Calculated properties

* RbLuS2 [R-3m, #166]: r2SCAN magnetic moment 0.00 μ_B/atom
* BaMo3Te3 [P63/m, #176]: r2SCAN+rVV10 magnetic moment 0.00 μ_B/atom
* Ba2NbO2F4 [I4/mmm, #139]: PBEsol (remark: the magnetic order is undecided) magnetic moment 0.08 μ_B/atom
* Cs2GeBr4 [Cmcm]: r2SCAN+rVV10 magnetic moment 0.00 μ_B/atom